Computed values

* amorphous InGaZnO4 of low density (5.24 g/cm³), O atom (bonded to 1 In, 1 Ga and 1 Zn at 1.85 to 2.08 Å), defect-free, quenched sample 8: HSE06 on r2SCAN geometries (remark: such values missed their lab check; a learned potential made the glass) quadrupole coupling C_Q of ¹⁷O 4.87 MHz